With r2SCAN, we obtain for interstitial Ni at the Lomer edge dislocation in Si in Fd-3m (Burgers vector 1/2⟨110⟩, line along ⟨110⟩, glide plane (001), core structure: 5/7 ring, one defect per 15.4 Å of line) (remark: this method missed its lab check; the crystal between the cell's cores is strongly sheared) a binding energy to the dislocation (positive if they attract, charge 0) of 0.41 eV. With r2SCAN, we obtain for O dopant on the C sublattice at the Si core of the 30° Shockley partial on the basal plane in SiC in P6$_3$mc, no. 186 (4H polytype, Burgers vector 1/3⟨1-100⟩, line along ⟨11-20⟩, glide plane (0001), core structure: glide set, with its core atoms paired along the line, one defect per 12.3 Å of line) (remark: this method missed its lab check in Si) a binding energy to the dislocation (positive if they attract, Fermi level 0.44 eV above the valence band) of 0.49 eV and a binding energy to the dislocation (positive if they attract, Fermi level 2.44 eV above the valence band) of 1.71 eV.